DFT results

When Ir substituting for Pd in PdSe2 (Pbca) (1 in 8) is calculated with LDA, the calculated energy gap between occupied and unoccupied states is 0.000 eV.